Crystal & Space group & System & Theory & Remark & Result \\
\hline
Ni$_{2}$Al$_{3}$ & #164 & W$_\text{Ni}$ & r2SCAN & not checked against measurements & ΔE$_{f}$ relative to the most stable W site (Ni-rich limit set by E$_{f}$ = 0 for a native defect) 1.98 eV; ΔE$_{f}$ relative to the most stable W site (Al-rich limit set by E$_{f}$ = 0 for a native defect) 1.00 eV; ΔE$_{f}$ relative to the most stable W site (midpoint chemical potentials) 1.49 eV \\
GaN in the flat-layer P6_3/mmc-type hexagonal structure (planarity imposed), 25% of cation sites occupied by Sc & - & Ga$_{36}$Sc$_{12}$N$_{48}$ SQS supercell, one configuration, coherent with wurtzite (0001) at -3% biaxial strain & r2SCAN+rVV10 & not checked against measurements & relative energy (wurtzite film = 0) 563.6 meV per formula unit \\
CH$_{3}$Cl adsorbate on Co(0001) & - & - & rev-vdW-DF2 & this method missed its lab check & adsorption energy (negative values indicate binding) -0.47 eV; E$_{form}$ (ref. CH$_{4}$(g), HCl(g), H$_{2}$(g)) 0.38 eV \\
the Si vacancy on Si-terminated CsCl-type OsSi(111) & - & ideal cut, lowest-energy termination & PBEsol & the same calculation in r2SCAN missed its lab check on pure metals' adatoms; this ideal face wouldn't be stable in equilibrium & hopping barrier 0.53 eV; E$_{a}$ of diffusion, formation energy included, stoichiometric crystal at 300 °C 2.41 eV \\
gas-phase ion-pair formation e⁻ + AlH3(PMe3) → AlH2(PMe3)⁺ + H⁻ + e⁻ & - & - & ωB97M-V//ωB97X-D3(BJ) & not checked against measurements & thermodynamic threshold energy at 0 K 8.07 eV \\
gaseous Hf(MeCp)(OiPr)3 & - & - & PBE0-D3(BJ) & - & molecular dipole moment 0.79 D; E(HOMO) -6.57 eV; calculated HOMO–LUMO gap 6.34 eV; E$_{ZPVE}$ 1063.8 kJ mol⁻¹; standard molar entropy at 298 K 716 J/(mol K); harmonic frequency of the mode with the highest IR intensity 1209 cm^-1 \\
CHCHC on Hf/N-terminated HfN(100) & - & - & rev-vdW-DF2 & the program warned about an electronic state & total net Bader charge summed over the adsorbate atoms -1.12 e; ΔΦ (after minus before adsorption) at one adsorbate per 1.03 nm² 0.39 eV; harmonic ν$_{max}$ of the adsorbate 2990 cm^-1 \\
amorphous In-Ga-O with In:Ga = 2:1 & - & O atom (bonded to 3 In and 1 Ga; 3.93 Å from the defect) at an O vacancy holding one H (charge +1; as H on metal; the missing O was bonded to 2 In and 1 Ga; nearest metals Ga at 1.9 Å, In at 2.0 Å, In at 2.1 Å, Ga at 3.4 Å and In at 3.6 Å) & r2SCAN & not checked against measurements; a learned potential made the glass; without the cell's charged background, about 0.2 eV higher per unit of positive charge; with the core hole its sign may differ & O 1s binding energy shift in the initial-state approximation, relative to the O mean in the pristine film 0.90 eV; ΔE$_{B}$(O 1s, initial state) with respect to the same site in the defect-free cell 0.45 eV \\
WSi$_{2}$ (tungsten disilicide) & #139 & freestanding 0.68-nm-thick (110)-oriented thin film, 3 layers of atoms, upper face decorated with ordered oxygen adatoms at an areal density of 5.6 nm⁻² & RPBE on rescaled r2SCAN geometries & this method missed its lab check on elements' work functions & average work function of the top and bottom surfaces 4.50 eV \\
gas-phase reaction W(NtBu)2(NMe2)2 + H2O → W(NtBu)2(NMe2)(OH) + HNMe2 & - & - & transition-state theory on ωB97M(2)//PBE0-D3(BJ) & not checked against measurements; the barrier from the reactants' complex may be much higher & log10 of the pseudo-first-order rate coefficient (s⁻¹) at 200 °C under 100 Pa of the co-reactant -1.4; log10 of the pseudo-first-order rate coefficient (s⁻¹) at 300 °C under 100 Pa of the co-reactant -0.9; log10 of the pseudo-first-order rate coefficient (s⁻¹) at 400 °C under 100 Pa of the co-reactant -0.6 \\
surface dissociation step AlClI$_{3}$* + * → AlI$_{3}$* + Cl* on Al/Ni-terminated NiAl(110) & - & - & harmonic transition-state theory on r2SCAN+rVV10//rev-vdW-DF2 & the same calculation in rev-vdW-DF2 missed its lab check on barriers; no saddle was found on the path & lg(k$_{rev}$/s⁻¹) at 300 °C, site-normalised, unit coverages 12.5 \\
InP(110) (clean surface) & - & reaction P2(g) → P2* (adsorption of a growth species), in-plane supercell area of 1.47 nm² & rev-vdW-DF2//r2SCAN+rVV10 & not checked against measurements & adsorption energy (negative if bound) -1.05 eV \\
TaN (tantalum mononitride) & #187 & Cu$_\text{N}$ & RPBE on r2SCAN geometries & not checked against measurements; may not be converged with the cell's size & Cu impurity formation energy, referenced to bulk Cu and N$_{2}$ 7.98 eV \\
CH$_{3}$CNCH$_{2}$* dissociation to CH$_{3}$CNCH* + H* on Ni-terminated δ-Ni$_{2}$Si(100) (cell axes ordered b < a < c) & - & - & harmonic transition-state theory on optB88-vdW//rev-vdW-DF2 & the same calculation in rev-vdW-DF2 missed its lab check on barriers & log10 of the forward rate constant in s⁻¹ at 200 °C 5.3; log10 of the forward rate constant in s⁻¹ at 300 °C 6.7; log10 of the forward rate constant in s⁻¹ at 400 °C 7.7; lg(k$_{rev}$/s⁻¹) at 300 °C, site-normalised, unit coverages 9.2 \\
B20 CoSi & P213 & - & r2SCAN + Boltzmann transport with electron-phonon scattering & this method missed its lab check & electron-phonon resistivity ρ$_{e}$-ph at T = 295 K 72.3 μΩ·cm; EMFP at 295 K (ρλ product / phonon-limited resistivity) 15.7 nm \\
methylated amorphous SiO$_{2}$ with 2.8 Si-CH$_{3}$/nm² and 1.4 OH/nm² (model of SiOCH) & - & tricarbonyl(trimethylenemethane)ruthenium adsorbed on a full inhibitor layer of tris(dimethylamino)(methyl)silane (bound by SiMe(NMe2)3 + H* → SiC5H15N2* + C2H7N; 0.7 per nm²), A = 1.45 nm² per cell & transition-state theory on optB88-vdW//r2SCAN+rVV10 & not checked against measurements; one patch of a glass that a learned potential made; the slab may have a lower form; with estimated vibrations & log10 of the rate coefficient for molecular desorption in s⁻¹ at 150 °C 9.7; log10 of the rate coefficient for molecular desorption in s⁻¹ at 250 °C 11.2; log10 of the rate coefficient for molecular desorption in s⁻¹ at 350 °C 12.2 \\
Zr at the Σ13 (320)[001] symmetric tilt grain boundary in fcc Cu & - & solute swapped for a Cu atom 1.7 Å from the plane of the boundary, one per 0.69 nm² of boundary area & r2SCAN & this method missed its lab check & energy of the segregated solute minus that of the solute on a substitutional site in bulk Cu -0.83 eV \\
gaseous SiF4(OH2) & - & - & PBE0-D3(BJ) & - & Si-F bond length (central atom to ligand) 1.565 Å; Si-O bond length (central atom to ligand) 2.833 Å; intrinsic atomic orbital charge on the central Si 2.14 e; central-atom Si charge from Bader charge analysis 3.35 e \\
(111)-oriented TiN with one NH on every N site of the next growth layer & - & surface Ti atom (bonded to 6 N; 1.1 Å below the surface's top heavy atom; one of 12 alike) & PBEsol ΔSCF on r2SCAN+rVV10 geometries & its lab check passed, but had no case like this; an idealized termination & XPS chemical shift of Ti 2p3/2 from the substrate component 0.08 eV \\
amorphous InGaZnO4 of low density (5.53 g/cm³) & - & O atom (neighbours Zn at 1.91 Å (which has 4 O), Zn at 2.04 Å (4 O), In at 2.18 Å (6 O), In at 2.25 Å (5 O)), defect-free, quenched sample 1, 1 eV broadening, energy scale calibrated to ZnO's measured peak & r2SCAN with a full core hole & not checked against measurements; a learned potential made the glass & X-ray absorption cross-section σ at O K-edge peak 1 of 5 0.83 Mb; maximum cross-section σ$_{max}$ of O K-edge absorption peak 2 of 5 0.90 Mb; oxygen K-edge X-ray absorption cross section at peak 3 of 5 0.65 Mb; cross section at the 4th of 5 maxima in the O K-edge XANES 0.50 Mb; cross section at the 5th of 5 maxima in the O K-edge XANES 0.37 Mb \\
gas-phase dissociation Ir(chd) → Ir + chd & - & chd: 1,3-cyclohexadiene & B2GP-PLYP-D3(BJ)//ωB97X-D3(BJ) & not checked against measurements; includes a large, rough spin-orbit shift & dissociation energy at 0 K 2.58 eV \\
amorphous oxide with a metal composition of In:Ga:Zn = 10:1:1 & - & O atom (bonded to 3 In; 3.20 Å from the defect) at an O vacancy (charge +2; the missing O was bonded to 2 In and 1 Zn; nearest metals In at 2.1 Å, Zn at 2.2 Å, In at 2.6 Å, In at 3.3 Å and In at 3.4 Å) & r2SCAN & not checked against measurements; a learned potential made the glass; without the cell's charged background, about 0.2 eV higher per unit of positive charge; with the core hole its sign may differ & O 1s binding energy shift in the initial-state approximation, relative to the O mean in the pristine film 0.20 eV; ΔE$_{B}$(O 1s, initial state) with respect to the same site in the defect-free cell 0.19 eV \\
a Si vacancy near the interface of SiO2 on Si(001) (model 3) & - & 0.6 Å into the Si from interface 2, at a site bonded to 2 O + 2 Si & HSE06 & one site in one model; includes a wider rearrangement of the stack; not converged with the cell's size; this method missed its lab check & trap energy E$_{T}$ − E$_{V}$ for the +1/0 transition, referenced to the Si valence band 0.17 eV; trap depth below the Si conduction band, +1/0 transition 0.96 eV; thermodynamic charge-state transition energy (+1/0) measured from the valence band top of amorphous SiO$_{2}$ 4.32 eV; conduction band minimum of amorphous SiO$_{2}$ minus the (+1/0) charge transition level 3.15 eV \\
N on O's site in amorphous In-Ga-Zn oxide (In:Ga:Zn = 1:3:2) & - & at an O site originally bonded to Ga at 1.82 Å, Ga at 1.83 Å, Zn at 1.99 Å, Fermi level at the conduction band minimum, against ½N2 and ½O2 & DD-PBE0 & a learned potential made the glass; not checked against measurements, and a related check on crystals missed; a single hole may be bound too weakly; one site in one model & defect formation energy, q = 0 4.73 eV \\
AlCl3 adsorbed on a clean amorphous HfO2 surface & - & coverage 0.84 per nm², intact & HSE06-D3//r2SCAN+rVV10 & not checked against measurements; one small patch, and a learned potential made the glass & adsorption energy using one-half the total energy of free Al$_{2}$Cl$_{6}$ as the zero -3.15 eV \\
the gas-phase reaction Co(tmeda)Cl2 → Co(tmeda)Cl + Cl & - & tmeda: tetramethylethylenediamine & a collision-limit estimate on PBE0-D3(BJ) with Lindemann falloff & not checked against measurements & log10 of the upper limit to the rate constant in s⁻¹ at 300 °C in 100 Pa of N$_{2}$ -21.4 \\
gas-phase reaction AlH2I → AlHI + H & - & - & PBE0-D3(BJ) & not checked against measurements & 298 K enthalpy of reaction 323.6 kJ mol⁻¹; entropy change on reaction at a temperature of 298 K and a pressure of 1 bar 120 J/(mol K) \\
wurtzite AlN containing 8.33 at.% scandium relative to total cations & - & (0001) film, biaxial strain ε = -3%, one quasi-random cation arrangement in an Al$_{44}$Sc$_{4}$N$_{48}$ cell & LDA & not checked against measurements & static dielectric constant perpendicular to c at fixed strain 8.19; ε$_{33}$^S (static) 9.60 \\
single Zn atom on unsupported graphene with a 5-7-7-5 Stone-Wales defect & - & - & rev-vdW-DF2 on r2SCAN+rVV10 geometries & not checked against measurements & through-sheet diffusion barrier from where the atom lands 5.96 eV \\
the reaction MoBr4* → MoBr3* + Br* on Si-terminated tetragonal MoSi2(112) & - & - & RPBE//rev-vdW-DF2 & this method puts whole depositions too far uphill & ΔE$_{r}$ (each adsorbed species calculated separately) -2.21 eV \\
otherwise H-covered Si(001)-2×1 & - & reaction Si3H8(g) → SiH(SiH3)2* + H* (dissociative adsorption) at neighbouring atoms of two dimers in one row (bare Si and bare Si), 2.36 nm² cell & transition-state theory on HSE06-D3(BJ)//r2SCAN+rVV10 & r2SCAN+rVV10 missed its lab check on barriers; the saddle may be that of another motion & decadic logarithm of the rate per available site in 1/s, from the gas phase over the barrier, at 1 Torr and 600 °C 4.1; decadic logarithm of the rate per available site in 1/s, from the gas phase over the barrier, at 1 Torr and 800 °C 3.6; decadic logarithm of the rate per available site in 1/s, from the gas phase over the barrier, at 1 Torr and 1000 °C 3.2; log10 of the rate constant in s⁻¹ from the adsorbed state at 400 °C 11.9; log10 of the rate constant in s⁻¹ from the adsorbed state at 600 °C 12.0; log10 of the rate constant in s⁻¹ from the adsorbed state at 800 °C 12.1 \\
Ru(0001) (clean surface) & - & C atom (bonded to 3 H and C; one of 4 alike) of intact adsorbed Hf(NEtMe)4, at a coverage of 0.63/nm² & r2SCAN on r2SCAN+rVV10 geometries & - & ground-state Bader charge of C 0.00 e; q$_{Bader}$(C) with the core hole (hole charge included) -1.14 e; adsorbate Bader electron gain in the core-hole state (overstates charge transfer) 0.52; range of initial-state C 1s core-level shifts among like atoms (max − min) 0.20 eV \\